Compound, Case, Method, Remark, O 1s binding energy shift relative to O bonded to C in gas-phase HCOOH [eV]
hexagonal La₂O₃(0001) hydroxylated to 10.0 OH groups/nm², "O atom (in CHO2; bonded to C; accepting an H bond from O) of reacted HCOOH (split into CHO2 (on La) and H (on O)), adsorbate coverage of 0.83 per nm²", PBEsol ΔSCF on r²SCAN+rVV10 geometries, "not checked against measurements; one of several forms of this termination; the surface is metastable, as it has a lower form; other products may be lower; a little less sure, as it converged slowly", -3.70